Simulation summary

titanium disilicide (TiSi2) (space group Cmcm) (Si-rich by 0.2 at.%) was studied in RPBE + dilute-defect thermodynamics (remark: the same calculation in r2SCAN missed its lab check on diffusion in compounds; a lower path may exist), where its effective activation energy at 300 °C of diffusion by the Ti vacancy, formation plus migration (along b) equals 6.13 eV, its effective activation energy at 300 °C of diffusion by the divacancy, formation plus migration (along b) equals 4.21 eV and its effective activation energy at 300 °C of diffusion by the Ti interstitial, formation plus migration (along b) equals 8.64 eV.